Calculated properties

* intermetallic MgCu3 [P63/mmc, No. 194]: r2SCAN EFG V_zz (Mg) 0.07 ×10²¹ V/m², quadrupole asymmetry parameter for magnesium 0.00, Mg quadrupolar coupling magnitude 0.330 MHz, highest nuclear quadrupole resonance frequency of magnesium 0.099 MHz, EFG V_zz (Cu) 1.09 ×10²¹ V/m², quadrupole asymmetry parameter for copper 0.38